Relaxed structures from a DFT study of randomly placed Zr atoms on W sites in W (Im-3m); 3.0 per 100 lattice sites

They can include metastable forms, forms that only their symmetry keeps from distorting, and reference structures, such as a clean host or a free molecule. Many lattices were held, and may come from another functional. Learned potentials proposed many of the starting structures, and made any amorphous part.

A periodic cell (194 W and 6 Zr atoms), relaxed in PBEsol with the lattice free:
200
Lattice="-3.143 -6.2993 -12.6101 3.1461 -12.5985 6.3043 -14.1852 -1.5759 4.7398" pbc="T T T"
W -4.711 -7.875 -11.032
W -6.28 -9.448 -9.462
W -6.286 -6.297 -9.454
W -3.144 -6.299 -9.456
W -3.145 -9.45 -9.447
W -1.578 -14.173 -7.878
W -7.861 -11.02 -7.893
W -4.714 -11.025 -7.884
W -1.571 -11.023 -7.875
W -7.857 -7.868 -7.876
W -4.718 -7.875 -7.879
W -1.576 -7.872 -7.872
W -4.719 -4.725 -7.88
W -14.206 -7.853 -7.842
W -10.998 -7.859 -7.832
W -0.007 -18.889 -6.303
W -6.296 -15.749 -6.298
W -3.148 -15.749 -6.303
W -12.608 -12.606 -6.281
W -9.473 -12.621 -6.325
W -6.272 -12.622 -6.325
W -3.138 -12.599 -6.302
W -12.616 -9.456 -6.274
W -3.14 -9.45 -6.303
W -15.762 -9.445 -6.278
W -9.469 -9.428 -6.308
W -6.272 -9.426 -6.326
W -12.607 -6.309 -6.283
W -9.444 -6.299 -6.295
W -6.296 -6.294 -6.303
W -3.148 -6.301 -6.304
W -7.874 -17.308 -4.726
W -4.715 -17.318 -4.725
W -1.572 -17.325 -4.728
W -14.184 -14.175 -4.709
W -11.036 -14.176 -4.729
W -7.873 -14.183 -4.729
W -4.717 -14.177 -4.731
W -1.579 -14.174 -4.726
W -14.189 -11.026 -4.699
W -11.043 -11.027 -4.709
Zr -7.874 -11.024 -4.728
W -4.706 -11.021 -4.733
W -1.568 -11.022 -4.729
W -14.184 -7.882 -4.709
W -11.032 -7.877 -4.709
W -7.87 -7.861 -4.722
W -4.714 -7.867 -4.73
W -1.571 -7.872 -4.723
W -7.863 -4.725 -4.73
W -4.72 -4.724 -4.727
W -1.577 -4.724 -4.736
W -9.456 -15.743 -3.16
W -6.294 -15.745 -3.154
W -3.148 -15.746 -3.153
W -0.007 -15.747 -3.152
W -3.142 -12.599 -3.157
W -0.007 -12.599 -3.153
W 0.001 -9.457 -3.153
W -3.139 -9.45 -3.158
W -9.455 -6.293 -3.153
W -3.156 -6.301 -3.153
W -6.298 -3.157 -3.16
W -3.157 -3.15 -3.153
W -9.483 -18.863 -3.125
W -6.274 -18.869 -3.124
W -12.616 -15.746 -3.149
W -12.615 -12.602 -3.136
W -9.478 -12.614 -3.128
W -6.276 -12.621 -3.131
W -12.617 -9.454 -3.136
W -9.476 -9.426 -3.12
W -6.274 -9.428 -3.135
W -15.758 -6.298 -3.145
W -12.61 -6.307 -3.14
W -6.301 -6.295 -3.15
W -14.192 -17.322 -1.566
W -11.058 -17.336 -1.589
W -7.853 -17.334 -1.588
W -4.715 -17.323 -1.578
W -14.188 -14.175 -1.562
W -7.852 -14.153 -1.587
W -4.716 -14.18 -1.584
W -1.577 -14.173 -1.575
W -11.053 -14.149 -1.592
W -14.184 -11.026 -1.561
W -11.039 -11.017 -1.56
W -7.882 -11.018 -1.563
W -4.716 -11.026 -1.584
W -1.566 -11.027 -1.581
W -14.183 -7.876 -1.572
W -11.029 -7.874 -1.574
W -7.874 -7.872 -1.566
W -4.725 -7.871 -1.584
W -1.582 -7.883 -1.574
W -14.183 -4.726 -1.567
W -11.03 -4.725 -1.579
W -7.877 -4.733 -1.587
W -4.731 -4.721 -1.576
W -1.592 -4.727 -1.576
W -1.587 -1.57 -1.575
W -12.615 -18.905 0.012
W -12.626 -15.751 0.014
W -6.289 -15.756 0
W -3.141 -15.755 0
Zr -9.458 -15.747 0.008
W 0.002 -15.749 0.001
W -12.616 -12.595 0.012
W -9.466 -12.584 0.016
W -6.321 -12.617 -0.014
W -3.125 -12.621 -0.023
W 0.006 -12.6 -0.002
W -12.613 -9.453 0.006
W 0.005 -9.455 0.001
W -9.467 -9.447 0.013
W -6.327 -9.425 -0.013
W -3.128 -9.426 -0.023
W -12.609 -6.298 0
W -9.452 -6.314 -0.008
W -6.302 -6.3 0
W -3.157 -6.292 0
W -0.023 -6.322 0.024
W -9.484 -3.179 -0.032
W -6.277 -3.17 -0.028
W -3.149 -3.148 0
W -0.03 -3.127 0.025
W -11.039 -4.731 1.536
W -11.058 -17.347 1.607
W -7.858 -17.346 1.604
W -11.061 -14.153 1.607
W -7.863 -14.156 1.603
W -4.718 -14.186 1.569
W -1.568 -14.179 1.574
W 1.57 -14.175 1.579
W -11.041 -11.026 1.587
W -7.895 -11.019 1.589
Zr -4.725 -11.023 1.578
W -1.561 -11.023 1.578
W -14.207 -7.898 1.564
W -11.012 -7.905 1.561
W -7.875 -7.881 1.584
W -4.722 -7.863 1.575
W -1.569 -7.868 1.576
W -7.847 -4.763 1.554
W -14.218 -4.703 1.564
W -4.712 -4.726 1.571
W -1.576 -4.724 1.58
Zr -7.866 -1.562 1.57
W -4.702 -1.575 1.575
W -6.293 -6.306 3.149
W -3.148 -6.293 3.148
W -12.619 -15.75 3.172
W -6.302 -15.755 3.15
W -9.462 -15.749 3.171
W -12.61 -12.606 3.162
W -9.469 -12.597 3.168
W -6.331 -12.624 3.17
W -3.13 -12.623 3.17
W 0.002 -12.6 3.152
W -12.617 -9.468 3.164
W -9.466 -9.46 3.161
W 0.007 -9.45 3.153
W -6.327 -9.432 3.181
W -3.129 -9.428 3.178
Zr -12.614 -6.305 3.165
W -9.444 -6.321 3.159
W -0.003 -6.3 3.163
Zr -9.47 -3.163 3.174
W -6.261 -3.172 3.174
W -12.633 -3.134 3.166
W -11.037 -14.176 4.744
W -7.89 -14.172 4.728
W -4.729 -14.178 4.714
W -1.576 -14.172 4.72
W -11.038 -11.032 4.738
W -7.888 -11.026 4.741
W -4.728 -11.018 4.741
W -1.572 -11.022 4.737
W 1.569 -11.021 4.73
W -7.872 -7.886 4.736
W -4.725 -7.87 4.73
W -1.58 -7.875 4.728
W -11.011 -7.905 4.764
W -7.857 -4.756 4.759
W -11.039 -4.728 4.792
W -9.479 -15.744 6.308
W -12.608 -12.602 6.315
W -9.471 -12.595 6.318
W -6.332 -12.574 6.287
W -3.13 -12.577 6.292
W 0.002 -12.596 6.305
W -12.612 -9.455 6.322
W -9.465 -9.451 6.313
W -6.31 -9.447 6.312
W -12.614 -6.3 6.332
W -11.052 -14.167 7.891
W -7.927 -14.141 7.865
W -11.039 -11.022 7.893
W -7.892 -11.012 7.885
W -9.479 -12.586 9.472

A periodic cell (194 W and 6 Zr atoms), relaxed in PBEsol with the lattice free:
200
Lattice="0.0059 -6.2955 -12.6109 -12.6105 -6.2993 3.1606 -6.3012 12.598 -6.3059" pbc="T T T"
W -7.895 4.708 -17.365
W -12.603 0.014 -15.762
W -9.458 0.01 -15.761
W -6.299 3.146 -15.768
W -12.604 3.153 -15.762
W -9.457 3.151 -15.766
Zr -6.296 6.305 -15.764
W -17.308 -1.591 -14.205
W -14.173 -1.566 -14.179
W -11.034 -1.571 -14.185
W -7.89 -1.572 -14.185
Zr -4.72 -1.574 -14.187
W -17.309 1.601 -14.206
W -14.175 1.581 -14.186
W -11.028 1.579 -14.19
W -7.881 1.578 -14.194
W -4.72 1.589 -14.187
W -11.036 4.727 -14.185
W -7.899 4.708 -14.168
W -12.591 -6.298 -12.596
W -6.313 -3.173 -12.585
W -3.118 -3.172 -12.587
W -15.753 -3.142 -12.597
W -12.61 -3.148 -12.601
W -9.458 -3.148 -12.615
W -15.74 0.005 -12.609
W -12.6 0.003 -12.609
W -9.459 0.011 -12.621
W -6.322 0.023 -12.593
W -3.124 0.025 -12.585
W -15.751 3.156 -12.607
W -12.603 3.154 -12.612
W -9.452 3.159 -12.626
W -6.301 3.155 -12.617
W -9.458 6.304 -12.607
W -6.3 6.305 -12.595
W -7.849 -4.748 -11.052
W -1.592 -4.698 -11.058
W -7.857 -1.556 -11.052
W -11.051 -1.549 -11.051
W -7.875 1.585 -11.057
W -14.163 -7.873 -11.023
W -11.021 -7.88 -11.029
W -7.874 -7.878 -11.03
W -4.73 -7.87 -11.031
W -14.181 -4.718 -11.022
W -11.048 -4.747 -11.048
W -4.722 -4.727 -11.026
W -17.311 -1.586 -11.003
W -14.181 -1.571 -11.031
W -4.712 -1.573 -11.016
W -17.31 1.604 -11.008
W -14.177 1.579 -11.037
W -11.035 1.584 -11.048
W -4.719 1.584 -11.033
W -14.181 4.727 -11.032
W -11.029 4.73 -11.038
W -7.875 4.734 -11.041
W -4.725 4.729 -11.027
W -7.879 7.879 -11.028
W -9.452 -9.453 -9.45
W -12.594 -9.443 -9.456
W -9.452 -6.319 -9.451
W -6.299 -6.304 -9.454
W -3.162 -6.295 -9.457
Zr -9.453 -3.16 -9.452
W -15.763 -3.139 -9.452
W -15.754 0.006 -9.458
W -12.617 0.009 -9.462
W -9.475 -0.012 -9.483
W -6.267 -0.018 -9.472
W -15.763 3.152 -9.463
W -12.623 3.156 -9.47
W -9.482 3.183 -9.499
W -6.272 3.176 -9.486
W -12.605 6.301 -9.455
W -9.456 6.317 -9.463
W -6.309 6.311 -9.455
W -6.309 9.453 -9.46
W -12.6 -6.302 -9.45
W -6.284 -3.157 -9.445
W -12.622 -3.146 -9.45
W -3.145 -3.144 -9.448
W -3.135 0 -9.449
W -14.172 -7.867 -7.867
W -11.027 -7.872 -7.874
W -7.88 -7.878 -7.877
W -7.853 -4.754 -7.854
W -14.187 -4.727 -7.873
W -4.723 -4.725 -7.876
W -1.594 -4.698 -7.858
W -14.192 -1.58 -7.881
W -11.06 -1.567 -7.851
W -7.854 -1.574 -7.85
W -4.71 -1.581 -7.872
W -1.568 -1.568 -7.877
W -17.342 1.579 -7.875
W -14.197 1.578 -7.894
W -11.065 1.559 -7.91
Zr -7.86 1.57 -7.894
W -4.701 1.573 -7.88
W -17.335 4.726 -7.877
W -14.192 4.734 -7.884
W -4.715 4.727 -7.887
W -11.061 4.754 -7.901
W -7.855 4.77 -7.908
W -11.032 7.88 -7.88
W -7.884 7.891 -7.879
W -4.743 7.88 -7.883
W -11.052 -4.748 -7.85
W -12.604 -9.429 -6.298
W -12.602 -6.294 -6.3
W -9.454 -6.305 -6.293
W -6.305 -6.297 -6.302
W -15.749 -3.156 -6.301
W -12.608 -3.158 -6.292
W -9.45 -3.165 -6.283
W -6.292 -3.158 -6.293
W -3.144 -3.148 -6.303
W -15.785 -0.02 -6.324
W -12.598 -0.029 -6.324
W -9.473 -0.036 -6.269
W -6.271 -0.03 -6.278
W -3.139 -0.003 -6.301
W -3.133 3.141 -6.311
W -15.787 3.177 -6.325
W -12.605 3.174 -6.327
Zr -9.46 3.168 -6.29
W -6.257 3.175 -6.286
W -15.76 6.307 -6.303
W -12.613 6.314 -6.305
W -9.457 6.325 -6.304
W -6.304 6.314 -6.312
W -6.309 9.449 -6.312
W -9.456 9.457 -6.304
W -11.029 -7.864 -4.722
W -14.174 -4.729 -4.718
W -11.029 -4.726 -4.713
W -7.879 -4.726 -4.716
W -4.727 -4.722 -4.727
W -14.178 -1.591 -4.724
W -11.025 -1.589 -4.714
W -7.876 -1.588 -4.709
W -4.725 -1.575 -4.726
W -1.573 -1.572 -4.728
W -7.845 1.548 -4.684
Zr -14.194 1.576 -4.721
W -11.043 1.551 -4.697
W -4.709 1.57 -4.724
W -17.341 4.732 -4.731
W -14.191 4.743 -4.725
W -4.717 4.726 -4.744
W -11.053 4.756 -4.704
W -7.859 4.753 -4.706
W -14.183 7.879 -4.727
W -11.033 7.884 -4.727
W -7.88 7.878 -4.729
W -4.731 7.873 -4.73
W -3.151 -3.146 -3.151
W -3.15 -0.007 -3.152
W -6.317 3.122 -3.161
W -3.122 3.124 -3.174
W -15.754 6.307 -3.154
W -6.328 6.318 -3.176
W -12.607 -9.442 -3.141
W -12.604 -6.299 -3.149
W -9.452 -6.301 -3.146
W -12.604 -3.157 -3.141
W -9.454 -3.154 -3.139
W -6.303 -3.152 -3.147
W -15.78 -0.022 -3.13
W -12.582 -0.023 -3.122
W -9.446 -0.01 -3.131
W -6.3 -0.013 -3.139
W -9.456 3.148 -3.133
W -15.787 3.175 -3.123
W -12.594 3.174 -3.122
W -14.18 -4.727 -1.566
W -11.032 -4.725 -1.569
W -7.881 -4.722 -1.57
W -14.178 -1.582 -1.567
W -11.029 -1.578 -1.569
W -7.88 -1.578 -1.568
W -4.725 -1.581 -1.573
W -1.576 -1.572 -1.584
W -14.185 1.574 -1.551
W -11.029 1.572 -1.563
W -7.882 1.567 -1.565
W -4.725 1.557 -1.571
W -1.568 1.569 -1.583
W -12.609 -6.298 0.002
W -12.599 -3.15 0.008
W -9.455 -3.152 0.01
W -6.304 -3.148 0.004
W -15.734 0.022 -0.006
W -9.455 -0.009 0.004
W -6.306 -0.01 0.006
W -3.159 -0.007 -0.004
W -11.033 -4.724 1.575
W -12.611 -6.298 3.143

A periodic cell (194 W and 6 Zr atoms), relaxed in PBEsol with the lattice free:
200
Lattice="-0.0005 12.6012 6.2995 -0.0001 6.3033 -12.6043 -15.7551 0.0006 0.0001" pbc="T T T"
W -12.606 6.305 -12.593
W -9.453 6.304 -12.593
W -3.151 6.302 -12.602
W 0 6.302 -12.601
W -14.179 7.879 -11.03
W -11.03 7.878 -11.026
W -7.881 7.88 -11.029
W -4.727 7.887 -11.02
W -1.572 7.881 -11.021
W -15.747 6.311 -9.452
W -9.456 6.314 -9.457
W -6.311 6.316 -9.451
W -3.151 6.32 -9.452
W -15.754 9.449 -9.45
W -12.604 9.452 -9.452
W -9.455 9.455 -9.45
W -6.303 9.455 -9.452
W -12.596 12.594 -9.455
W -9.454 12.595 -9.456
W -12.602 6.306 -9.449
W -3.151 9.452 -9.447
W -15.73 12.58 -9.432
W -3.174 12.578 -9.434
W -14.178 4.728 -7.877
W -11.054 4.755 -7.903
W -7.866 4.761 -7.9
W -4.742 4.763 -7.862
W -1.549 4.754 -7.863
W -14.178 7.881 -7.881
W -11.031 7.886 -7.881
W -7.881 7.889 -7.881
W -4.727 7.891 -7.878
W -1.574 7.886 -7.879
W -14.179 11.03 -7.883
W -11.031 11.027 -7.881
W -7.881 11.031 -7.89
W -4.726 11.029 -7.889
W -1.574 11.023 -7.874
W -14.172 14.178 -7.875
W -11.03 14.17 -7.875
W -7.884 14.179 -7.889
W -4.734 14.176 -7.893
W -1.572 14.176 -7.874
W -15.747 3.155 -6.301
W -12.617 3.161 -6.303
Zr -9.46 3.164 -6.3
W -6.301 3.159 -6.296
W -3.148 3.153 -6.302
W -12.611 6.31 -6.302
W -9.453 6.322 -6.303
W -6.296 6.308 -6.303
W -3.149 6.317 -6.304
W -0.002 6.303 -6.305
W -6.304 9.447 -6.309
W -12.604 9.455 -6.305
W -9.454 9.459 -6.304
W -3.151 9.457 -6.305
W 0 9.451 -6.305
W -12.605 12.603 -6.308
W -9.461 12.603 -6.315
W -6.302 12.605 -6.32
W -3.145 12.597 -6.31
W 0.001 12.603 -6.297
W -15.75 15.756 -6.304
W -12.604 15.754 -6.3
W -9.456 15.753 -6.303
W -6.31 15.762 -6.32
W -3.153 15.751 -6.312
W -7.905 11.007 -4.757
W -4.705 11 -4.755
W -7.911 14.2 -4.761
W -4.728 14.18 -4.78
W -1.543 14.156 -4.751
W -4.75 17.36 -4.753
W -1.551 17.353 -4.751
W -14.177 4.731 -4.725
W -11.052 4.756 -4.704
W -7.863 4.754 -4.701
W -4.743 4.754 -4.738
W -1.549 4.756 -4.742
W -14.178 7.879 -4.729
W -11.031 7.887 -4.731
W -7.881 7.88 -4.727
W -4.726 7.879 -4.731
W -1.573 7.887 -4.734
W -14.179 11.027 -4.734
W -11.038 11.028 -4.736
W -1.566 11.021 -4.732
W -14.171 14.178 -4.729
W -11.039 14.177 -4.738
W -14.172 17.329 -4.727
W -11.032 17.33 -4.731
W -7.889 17.338 -4.734
W -15.747 6.306 -3.163
W -12.602 6.302 -3.152
W -6.31 6.302 -3.154
W -3.151 6.314 -3.159
W -12.606 9.45 -3.162
W -9.461 9.446 -3.163
W -6.305 9.436 -3.153
W -3.145 9.447 -3.163
W -15.752 9.452 -3.163
W -15.744 12.597 -3.152
W -12.606 12.604 -3.164
W -9.47 12.597 -3.17
Zr -6.305 12.598 -3.155
W -3.135 12.589 -3.156
W -15.739 15.758 -3.156
W -12.606 15.758 -3.16
W -9.465 15.761 -3.169
W -6.314 15.771 -3.162
Zr -3.146 15.758 -3.157
W -15.74 3.152 -3.147
W -12.605 3.158 -3.142
W -9.459 3.159 -3.133
W -6.313 3.15 -3.14
Zr -3.147 3.154 -3.145
W -9.456 6.307 -3.145
W -14.17 1.576 -1.575
W -11.031 1.583 -1.559
W -7.889 1.576 -1.564
W -14.17 4.728 -1.574
W -11.031 4.727 -1.566
W -7.887 4.726 -1.566
W -1.549 4.744 -1.555
W -14.171 7.877 -1.581
W -11.029 7.869 -1.585
W -7.883 7.867 -1.576
W -4.733 7.876 -1.582
W -1.572 7.883 -1.593
W -14.185 11.025 -1.584
W -11.039 11.017 -1.594
W -7.897 10.994 -1.563
W -4.701 10.998 -1.555
W -1.567 11.025 -1.586
W -14.179 14.177 -1.578
W -11.061 14.162 -1.607
W -7.889 14.179 -1.578
W -1.542 14.157 -1.563
W -4.75 1.554 -1.547
W -1.549 1.553 -1.548
W -4.75 4.749 -1.549
W -4.72 14.178 -1.536
W -6.303 0.003 0.003
W -15.747 3.142 0.01
W -9.456 3.15 0.01
W -3.151 3.144 0.017
W -12.603 3.15 0.006
W -6.309 3.151 0.012
W -15.73 6.275 -0.025
W -12.597 6.291 -0.002
W -9.454 6.292 0.002
W -6.31 6.298 -0.003
W -3.175 6.282 -0.019
W -12.62 9.423 -0.028
W -9.43 9.422 -0.028
W -6.303 9.444 0.003
W -15.738 9.474 -0.028
W -3.173 9.469 -0.026
W -12.636 12.618 -0.025
W -9.434 12.613 -0.022
W -6.288 12.6 0.014
W -3.143 12.597 0.004
W -0.007 12.61 -0.001
W -14.172 4.718 1.575
W -11.029 4.718 1.578
W -7.882 4.722 1.574
W -4.733 4.72 1.581
W -1.573 4.71 1.583
W -14.169 7.868 1.576
W -11.027 7.858 1.575
W -7.878 7.867 1.574
W -4.741 7.871 1.572
Zr -1.575 7.871 1.573
W -14.186 11.031 1.575
Zr -11.029 11.019 1.574
W -7.867 11.018 1.584
W -4.727 11.022 1.58
W -1.577 11.032 1.572
W -14.183 14.187 1.574
W -11.054 14.168 1.599
W -7.861 14.164 1.607
W -4.742 14.157 1.571
W -1.551 14.16 1.56
W -6.312 6.299 3.144
W -6.304 9.449 3.147
W -12.62 9.425 3.172
W -9.432 9.424 3.171
W -15.738 9.471 3.171
W -3.173 9.467 3.168
W -12.625 12.623 3.174
W -9.433 12.617 3.182
W -6.303 12.596 3.155
W -3.152 12.595 3.153
W 0.001 12.603 3.152
W -14.186 11.024 4.731
W -11.031 11.026 4.738
W -7.874 11.026 4.732
W -4.726 11.017 4.72
W -1.574 11.024 4.724
